Formula	Space group	System	Method	Remark	Result
monoclinic HfO2	P21/c	Zr on Hf's site next to interstitial Cu, charge +2, spin 1/2, about C1 symmetry, nucleus: Cu with 4 O at 1.90 to 1.91 Å and 2 Hf at 2.55 Å, part of the defect and with the most spin	PBEsol on HSE06 geometries	transition-metal guests' couplings missed their lab check; the orbital term is left out, and may be large	axial ⁶³Cu hyperfine coupling b (A∥ = a + 2b) -204 MHz
interstitial C near the interface of nitrided SiO2 on the polar faces of 4H-SiC	-	5.5 Å into the amorphous SiO2 from interface 1, the Si face, (0001), of 4H-SiC against nitrided SiO2, bonded to 1 O + 1 Si at charge +2, bonded to 1 O + 2 Si at charge -1, Fermi level at the VBM of 4H-SiC, against graphite	HISS	one site in one model; includes a wider rearrangement of the stack; not checked against measurements	formation energy (charge +2) 2.54 eV; formation energy (charge 0) 4.13 eV
the reaction Al(CH3)2Cl* → Al(CH3)Cl* + CH3* on Al/Ni-terminated NiAl(110) precovered with 1.2 iPr-amd per nm²	-	1.64 nm² cell, iPr-amd: N,N'-diisopropylacetamidinate	harmonic transition-state theory on r2SCAN+rVV10//rev-vdW-DF2	the same calculation in rev-vdW-DF2 missed its lab check on clean surfaces' barriers; the barrier may be too high, as the path starts above the reactants' lowest state; the saddle has no imaginary mode on a rigid slab; may be too fast, as any rise to the separated fragments isn't counted	log10 of the forward rate constant in s⁻¹ (200 °C) 9.1; log10 of the forward rate constant in s⁻¹ (300 °C) 9.8; log10 of the forward rate constant in s⁻¹ (400 °C) 10.2; log10 of the reaction probability per collision from the gas (300 °C, if the layer doesn't block it) 0.0
a-In–Ga–Zn–O with cation ratio In:Ga:Zn = 1:3:2	-	O atom (bonded to 1 In, 1 Ga and 1 Zn; 1.61 Å from the defect) at interstitial H (charge -1; as a hydroxyl; nearest metals Ga at 2.5 Å, Zn at 2.5 Å, Zn at 2.6 Å, Ga at 2.7 Å and In at 2.9 Å)	HSE06 on r2SCAN geometries	such values missed their lab check; a learned potential made the glass; metals trap two of the electrons, and in HSE06 such forms are almost never as stable as charge +1; includes a lasting rearrangement of the glass	quadrupole coupling C_Q of ¹⁷O 3.97 MHz
3C-SiC	F-43m	Fe on Si's site, 3C polytype, charge +2, spin 1, about Td symmetry, nucleus: Si with 4 C at 1.87 to 1.92 Å, 3.11 Å from the atom with the most spin, mean of 12 alike	hybrid DFT (HSE06)	may be spin-contaminated	net spin on the atom (in its Voronoi cell) 0.011 electrons; net s spin on the atom (in its PAW sphere) 0.003 electrons; net p spin on the atom (in its PAW sphere) 0.007 electrons; net d spin on the atom (in its PAW sphere) -0.002 electrons
corundum (alumina)	-	tantalum interstitial defect (Ta(i)), M_tot = 2 μ_B at q = -1, M_tot = 1 μ_B at q = -2, metastable state at q = -2	HISS	one charge is never the lowest (negative U); the spin is unsure; this method missed its lab check	transition level above valence band (-1/-2) 7.84 eV; transition level below conduction band (-1/-2) 1.60 eV
(22-47) TB in TaN (WC structure)	-	-	r2SCAN + Landauer transport	this method missed its lab check on pure metals' clean boundaries; a lower structure may exist; sensitive to the cell, as the crystal has few channels; may not be converged	specific resistance 70.6 fΩ m²; mean electron reflection probability 65.2 %; Landauer conductance per area 0.009245 ×10¹⁵ S/m²
amorphous gallium zinc oxide with an atomic Ga:Zn ratio of 5:1	-	Ga atom (bonded to 4 O; 3.03 Å from the defect) at interstitial H (charge +1; as a hydroxyl; nearest metals Ga at 2.4 Å, Ga at 2.5 Å, Ga at 2.9 Å, Ga at 3.0 Å and Ga at 3.0 Å)	HSE06 on r2SCAN geometries	such values missed their lab check; a learned potential made the glass	quadrupole coupling C_Q of ⁷¹Ga -25.8 MHz
I transfer to the surface (SiH2I2* → SiH2I* + I*) on the Si-terminated C54-TiSi2(111) slab with a preadsorbed Si adlayer of 8.8 atoms nm⁻²	-	1.36 nm² surface supercell	harmonic transition-state theory on optB88-vdW//rev-vdW-DF2	the same calculation in rev-vdW-DF2 missed its lab check on clean surfaces' barriers	log10 of the forward rate constant in s⁻¹ (200 °C) 7.8; log10 of the forward rate constant in s⁻¹ (300 °C) 8.6; log10 of the forward rate constant in s⁻¹ (400 °C) 9.1; log10 of the backward rate constant in s⁻¹ (300 °C, per site at unit coverages) 3.3; log10 of the reaction probability per collision from the gas (300 °C) -2.9
a-In–Ga–Zn–O with cation ratio In:Ga:Zn = 3:2:1	-	In atom (neighbours O at 2.14, 2.15, 2.16, 2.20, 2.45 and 2.51 Å; nearest metal In at 3.17 Å; 2.19 Å from the defect) at an O vacancy (charge +2; the missing O was bonded to 2 In, 1 Ga and 1 Zn; nearest metals Ga at 2.0 Å, In at 2.1 Å, Zn at 2.2 Å, In at 2.2 Å and In at 3.4 Å)	DFT (r2SCAN)	not checked against measurements; a learned potential made the glass; without the cell's charged background, about 0.2 eV higher per unit of positive charge; with the core hole its sign may differ	initial-state In 1s binding-energy shift (relative to its element's mean in the defect-free film) 0.42 eV; initial-state In 1s binding-energy shift (relative to the same atom without the defect) 0.44 eV
AlN(0001), with three F for every four top Al atoms	-	surface Al atom (bonded to 3 N and F; 1.8 Å below the adsorbate-free surface's top heavy atom) beside intact adsorbed H2O, coverage 1.00 per nm²	PBEsol ΔSCF on r2SCAN+rVV10 geometries	its lab check passed, but had no case like this; the slab has an unscreened polarization field; the slab's own field lowers the top's lines by roughly 0.55 eV against the substrate's; a bond of the surface opens	core-level Al 2p3/2 binding-energy shift (relative to the substrate's own line) 0.95 eV
the reactant complex of the gas-phase oxidative addition Cu(acac) + N2H4 → Cu(acac)(NH2)2	-	singlet; acac: acetylacetonate	r2SCAN-D4//ωB97X-D3(BJ)	not checked against measurements	enthalpy at 298 K relative to the separated reactants -135.6 kJ/mol
α-cristobalite SiO2(101) slab with 4.9 single Si–OH groups per square nanometer of surface	-	reaction O-SiH2(NHtBu)* + HCOOH → O-SiH2(O2CH)* + tBuNH2 (co-reactant's ligand exchange; following O-H* + SiH2(NHtBu)2 → O-SiH2(NHtBu)* + tBuNH2; the grafted Si is bonded to one O of the surface), 1.63 nm² surface cell	r2SCAN+rVV10	-	highest occupied level of the slab (before the step, relative to vacuum) -6.45 eV; lowest unoccupied level of the slab (before the step, relative to vacuum) -1.18 eV; highest occupied level of the slab (after the step, with any gaseous product gone, relative to vacuum) -7.58 eV; lowest unoccupied level of the slab (after the step, with any gaseous product gone, relative to vacuum) -1.70 eV
amorphous In-Zn oxide (In:Zn = 1:1)	-	In atom (bonded to 5 O; 3.83 Å from the defect) at an O vacancy holding one H (charge +1; as H on metal; the missing O was bonded to 1 In and 2 Zn; nearest metals Zn at 1.8 Å, Zn at 1.9 Å, In at 2.4 Å, In at 3.4 Å and Zn at 3.5 Å)	LAK on r2SCAN geometries	such values missed their lab check, which had only other elements; a learned potential made the glass	quadrupole coupling C_Q of ¹¹⁵In 174 MHz
amorphous InGaZnO4 (cooled at 270 K/ps)	-	O atom (neighbours Ga at 1.92 Å (which has 4 O), Zn at 2.16 Å (4 O), In at 2.16 Å (6 O), In at 2.23 Å (5 O); 1.53 Å from the defect) at an O vacancy (charge +2; the missing O was bonded to 1 In and 2 Ga; nearest metals Ga at 2.0 Å, In at 2.1 Å, In at 2.8 Å, Ga at 3.0 Å and Ga at 3.1 Å), 1 eV broadening, energy scale calibrated to ZnO's measured peak	r2SCAN with a full core hole	not checked against measurements; a learned potential made the glass	peak cross-section of the O K-edge absorption (1st of 2 peaks) 1.22 Mb; peak cross-section of the O K-edge absorption (2nd of 2 peaks) 0.89 Mb
titanium monosilicide	Pnma	added Ti atom, occupying a Si site after displacing its Si atom	RPBE	it's magnetic in only some functionals	local magnetic moment of the Ti defect atom along the cell's 0.00 μB
unmodified silver (111)	-	ordered monolayer of the thiol C12H23F3S (R-SH → RS* + ½ H2, R = 12,12,12-trifluorododecyl), 4.63 molecules/nm², 1 per cell	rev-vdW-DF2	not checked against measurements	work function of the uncoated surface 4.77 eV
MoO2Cl2 on clean F-43m ZnS(110)	-	intact molecule, surface coverage 0.82 nm^-2	r2SCAN+rVV10	-	shortest bond from adsorbate Mo to surface S 2.67 Å; shortest bond from adsorbate O to surface Zn 2.18 Å; largest change in Mo-Cl bond length on adsorption 0.060 Å; largest change in Mo-O bond length on adsorption 0.037 Å
SiHCl3(ads) → SiCl3(ads) + H(ads) on Si-terminated IrSi(011), axes b < a < c, at an Ir precoverage of 19.1 nm⁻²	-	1.57 nm² surface supercell	optB88-vdW//rev-vdW-DF2	the same calculation in rev-vdW-DF2 missed its lab check on clean surfaces' barriers; further bonds break past the saddle	energy of the transition state relative to the gas-phase reactant -0.43 eV
Ti2AlC	P6_3/mmc	cleavage on the (11-20) plane, MAX-phase structure, cut between atomic planes 1.53 Å apart, with Ti, Al and C outermost on both sides	DFT (r2SCAN)	r2SCAN probably overstates the clean faces' magnetism	rigid separation energy (at a rigid opening of 0.15 Å) 0.143 J/m²; rigid separation energy (at a rigid opening of 0.3 Å) 0.499 J/m²; rigid separation energy (at a rigid opening of 0.45 Å) 0.974 J/m²; rigid separation energy (at a rigid opening of 0.6 Å) 1.501 J/m²; rigid separation energy (at a rigid opening of 0.8 Å) 2.215 J/m²; rigid separation energy (at a rigid opening of 1.05 Å) 3.014 J/m²
amorphous indium zinc oxide with an atomic In:Zn ratio of 5:1	-	O atom (bonded to 4 In; 3.09 Å from the defect) at interstitial H (charge -1; as a hydroxyl; nearest metals In at 2.7 Å, In at 2.7 Å, In at 2.9 Å, In at 3.3 Å and In at 3.3 Å)	DFT (r2SCAN)	not checked against measurements; a learned potential made the glass; metals trap two of the electrons, and in HSE06 such forms are almost never as stable as charge +1; includes a lasting rearrangement of the glass; without the cell's charged background, about 0.2 eV higher per unit of positive charge; with the core hole its sign may differ	initial-state O 1s binding-energy shift (relative to its element's mean in the defect-free film) -0.17 eV; initial-state O 1s binding-energy shift (relative to the same atom without the defect) 0.04 eV
α-calcium fluoride	-	He(i) migration, path: the lowest for long-range travel, charge 0	hybrid DFT (HSE06)	not checked against measurements	migration barrier 1.47 eV; migration volume (positive if pressure raises the barrier) 7.4 Å³; slope of the migration barrier with tensile biaxial strain in the (001) plane (minimum over orientations) -60 meV/%; slope of the migration barrier with tensile biaxial strain in the (001) plane (maximum over orientations) -55 meV/%; slope of the migration barrier with tensile strain under uniaxial stress along [110] (minimum over orientations) -29 meV/%; slope of the migration barrier with tensile strain under uniaxial stress along [110] (maximum over orientations) 0 meV/%
Ru(0001) (clean surface)	-	surface Ru atom (bonded to 9 Ru, and to Ru of the adsorbate; level with the adsorbate-free surface's top heavy atom; one of 2 alike) beside intact adsorbed RuCp2, coverage = 0.99/nm2	RPBE ΔSCF on r2SCAN+rVV10 geometries	its lab check passed, but had no case like this; partly dissociated, with a bond stretched by over 18%	core-level Ru 3d5/2 binding energy (from the Fermi level, calibrated to one measured line) 279.75 eV; core-level Ru 3d5/2 binding-energy shift (relative to the substrate's own line) -0.25 eV
oxidation of the Ge–Si bond in GeH3-SiH3 (a cluster model of SiGe) by aqueous H2O2 in the presence of NH3	-	3 extra waters included explicitly, relative to the preassociated etchant at 1 M, multistep oxidation path	LC-ωPBE-D3(BJ)/SMD//B3LYP-D4	this method missed its lab check; the change with temperature is unreliable; ωB97M-V's barriers for Ge and SiGe are far above those from measured etch rates	log10 of the Eyring rate per bond in s⁻¹ (80 °C, 1 mol/L of preassociated etchant) -3.7
hexagonal lanthanum oxide	-	substitutional zinc impurity at the lanthanum site (Zn(La)), charge 0, spin 1/2, about Cs symmetry, nucleus: Zn with 4 O at 2.00 to 2.11 Å, part of the defect, 3.33 Å from the atom with the most spin	r2SCAN on HSE06 geometries	a lower, rearranged state exists; the isotropic part lacks core polarization	isotropic ⁶⁷Zn hyperfine coupling a -2.16 MHz; axial ⁶⁷Zn hyperfine coupling b (A∥ = a + 2b) 0.10 MHz
diamond cubic Si	Fd-3m	Zn on Si's site next to interstitial Cr, net spin 3 μB at charge +1 and 4 μB at charge 0	HISS	this method missed its lab check	transition level above valence band (+1/0) 0.49 eV; transition level below conduction band (+1/0) 0.93 eV
alpha-gallium nitride	-	cadmium–manganese complex (Cd(Ga)–Mn(Ga)), charge +1, spin 1, about Cs symmetry, nucleus: Ga with 4 N at 1.93 to 2.04 Å, 3.18 Å from the atom with the most spin	r2SCAN on HSE06 geometries	the isotropic part lacks core polarization; in a test radical the isotropic part was over 25% off the all-electron value	isotropic ⁶⁹Ga hyperfine coupling a 26.1 MHz; axial ⁶⁹Ga hyperfine coupling b (A∥ = a + 2b) 1.66 MHz
a Ge vacancy near the interface of SiO2 on Ge(001)	-	3.4 Å into the Ge from interface 1, at a site bonded to 4 Ge	hybrid DFT (HSE06)	one site in one model; one charge is only metastable; a nearby site is lower; a lower state of another sort isn't counted; not converged with the cell's size; this method missed its lab check; includes rebonding	vertical level above valence band of Ge (charge 0 to -1) 0.47 eV; relaxation energy after the vertical transition (charge 0 to -1) 0.54 eV; vertical level above valence band of Ge (charge -1 to 0) -0.09 eV; relaxation energy after the vertical transition (charge -1 to 0) 0.02 eV; mass-weighted displacement ΔQ between the charge states (0/-1) 14.3 amu^½ Å
monocation [Hf(C2O4)(OH)(H2O)4]⁺ in water solution	-	pentagonal bipyramidal, singlet, ligand bound by 2 carboxyl O; ligand, in any protonation state: oxalate	B3LYP-D4/C-PCM with no outer waters	-	shortest bond length from Hf to the ligand's carboxyl O 2.147 Å; longest bond length from Hf to the ligand's carboxyl O 2.153 Å; bond length from Hf to hydroxide 1.920 Å; shortest bond length from Hf to water 2.248 Å; longest bond length from Hf to water 2.293 Å
HfZrO4	Pc	Si on Hf's site next to interstitial O, polar orthorhombic phase, Hf and Zr in alternate (001) planes, charge -1, spin 1/2, about C1 symmetry, nucleus: Si with 6 O at 1.74 to 2.01 Å, part of the defect, 1.75 Å from the atom with the most spin	hybrid DFT (HSE06)	this charge is never the stable one	net spin on the atom (in its Voronoi cell) -0.002 electrons; net s spin on the atom (in its PAW sphere) -0.002 electrons; net p spin on the atom (in its PAW sphere) -0.003 electrons; net d spin on the atom (in its PAW sphere) 0.001 electrons
interstitial-type O defect near the boundary of non-crystalline HfO2 on non-crystalline InGaZnO4	-	6.9 Å into the amorphous InGaZnO4 from interface 2, bonded to 1 In + 1 O + 1 Zn at charge 0, bonded to 1 Ga + 3 Zn at charge -2, Fermi level at the VBM of amorphous InGaZnO4, against O2 molecules	DFT (r2SCAN)	one site in one model; includes a wider rearrangement of the stack; not checked against measurements	formation energy (charge -1) 2.20 eV
Co(0001) (clean surface)	-	surface Co atom (bonded to 9 Co, and to C of the adsorbate; 0.1 Å above the adsorbate-free surface's top heavy atom) beside intact adsorbed W(CO)6, coverage = 1.19/nm2	r2SCAN on r2SCAN+rVV10 geometries	at best metastable, as a reacted form is lower	Bader charge of Co (ground state) -0.02 e; Bader charge of Co (with the core hole, counting its charge) -0.08 e; local spin moment of Co (ground state) 1.31 μB; local spin moment of Co (with the core hole) 0.25 μB